{"compound": "Al4PdNiY2", "space_group": "Amm2", "method": "DFT-r2SCAN", "atomic volume [A^3/atom]": 18}
{"compound": "Mn3LiF7", "space_group": "Cmcm", "method": "r2SCAN+U", "atomic volume [A^3/atom]": 12}